[r2SCAN+rVV10] clean Ru(0001) surface, reaction Ru(C6H6)(chd) → C12H13Ru* + H* (by C-H scission; Ru(C6H6)(chd) = (benzene)(1,3-cyclohexadiene)ruthenium) at a full inhibitor layer of acetic acid (bound by AcOH → C2H3O2* + ½ H2; 7.6 per nm²), less one molecule per cell,, 1.57 nm² cell: reacting C···H separation at the transition state = 1.69 Å, reacting H···Ru separation at the transition state = 1.64 Å, reacting C···Ru separation at the transition state = 2.15 Å